[rev-vdW-DF2] TiCl4 adsorbed on Mo(110), with half a layer of O in threefold hollows (2×1), coverage 0.89 per nm², intact (remark: partly dissociated, with a bond stretched by over 18%; at best metastable, as a reacted form is lower in r2SCAN+rVV10): shortest bond from adsorbate Ti to surface O = 2.04 Å
[rev-vdW-DF2] TiI4 over Ir(111) partly covered by a (2×2) O adlayer of one-quarter monolayer in fcc threefold hollows, molecularly adsorbed at 0.98 per nm² (remark: at best metastable, as a reacted form is lower in r2SCAN+rVV10; a bond of the surface opens): shortest bond from adsorbate Ti to surface O = 1.74 Å
[rev-vdW-DF2] TiCl4 on Ru(0001) with one hcp-hollow O per four surface Ru atoms in a (2×2) arrangement, molecularly adsorbed at 0.99 per nm² (remark: partly dissociated, with a bond stretched by over 18%; at best metastable, as a reacted form is lower in r2SCAN+rVV10; a bond of the surface opens): shortest bond from adsorbate Ti to surface O = 1.72 Å
[r2SCAN+rVV10] TiCl4 adsorbed on GaN(10-10) with one OH on each top Ga and one H on each top N, molecularly adsorbed at 1.01 per nm²: shortest bond from adsorbate Ti to surface O = 2.14 Å, shortest N-H···Cl hydrogen bond length, from surface H to acceptor Cl = 2.50 Å, largest-magnitude change in Ti-Cl bond length on adsorption (signed) = 0.247 Å
[r2SCAN+rVV10] TiBr4 adsorbate on a hydroxylated α-Al2O3(0001) surface with a bridging OH coverage of 15.3 per nm², molecularly adsorbed at 0.73 per nm²: shortest bond from adsorbate Ti to surface O = 2.12 Å, shortest O-H···Br hydrogen bond length, from surface H to acceptor Br = 2.27 Å, largest-magnitude change in Br-Ti bond length on adsorption (signed) = 0.337 Å